{"compound": "Ir8Ca8SO27", "space_group": "C2", "method": "DFT (LDA)", "electronic density of states near the Fermi level (within about 0.4 eV) [states/eV per atom]": 0.662}
{"compound": "Y2Pd12BiSb", "space_group": "I4/mmm", "method": "rSCAN", "electronic density of states near the Fermi level (within about 0.4 eV) [states/eV per atom]": 0.422}
{"compound": "Al4Ni2MoTi", "space_group": "Pmm2", "system": "substitutional tungsten on the molybdenum site, on 1 of 4 sublattice sites", "method": "TM", "electronic density of states near the Fermi level (within about 0.4 eV) [states/eV per atom]": 0.664}
{"compound": "SrBa2Ge6", "space_group": "Immm", "system": "substitutional tantalum on the strontium site, on 1 of 4 sublattice sites", "method": "DFT-HSE06", "electronic density of states near the Fermi level (within about 0.4 eV) [states/eV per atom]": 0.198}
{"compound": "ordered FeGe0.5Si0.5", "space_group": "P4/mmm", "method": "DFT-PBEsol", "remark": "doubtful: the average over energy may be far from the value at the Fermi level itself, and can even change the other way", "electronic density of states near the Fermi level (within about 0.4 eV) [states/eV per atom]": 0.516}
{"compound": "Nb3Ca2O8", "space_group": "C2/m", "system": "neutral calcium monovacancy, supercell of 26 atoms", "method": "AM05", "electronic density of states near the Fermi level (within about 0.4 eV) [states/eV per atom]": 0.146}
{"compound": "La4As3Se", "space_group": "P2/c", "system": "neutral arsenic on the selenium site, supercell of 32 atoms", "method": "HISS", "electronic density of states near the Fermi level (within about 0.4 eV) [states/eV per atom]": 0.202}
{"compound": "TiSb4", "space_group": "Cmmm", "method": "DFT-HSE06", "electronic density of states near the Fermi level (within about 0.4 eV) [states/eV per atom]": 0.498, "highest phonon frequency at q = 0 for the cell used in the calculation [cm-1]": 208.2}
{"compound": "PtW", "space_group": "Amm2", "method": "r²SCAN+SOC", "electronic density of states near the Fermi level (within about 0.4 eV) [states/eV per atom]": 0.553}
{"compound": "Ni7Ca3B2", "space_group": "C2/m", "system": "substitutional iron on the nickel site (12-fold site), on 1 of 21 sublattice sites", "method": "DFT-r2SCAN", "electronic density of states near the Fermi level (within about 0.4 eV) [states/eV per atom]": 0.416, "spin polarization near EF [%]": -11.38, "net spin magnetisation per cell [μ_B]": 2.11, "maximum spin magnetic moment on a single atom [μ_B]": 2.246}
{"compound": "Rh6VZr", "space_group": "P4/mmm", "system": "neutral zirconium on the vanadium site, supercell of 32 atoms", "method": "DFT-HSE06", "electronic density of states near the Fermi level (within about 0.4 eV) [states/eV per atom]": 0.512}
{"compound": "rhombohedral B13C2", "system": "substitutional gallium on the boron site (next to 5 B and 1 C), on 1 of 52 sublattice sites", "method": "HSE12s", "electronic density of states near the Fermi level (within about 0.4 eV) [states/eV per atom]": 0.091}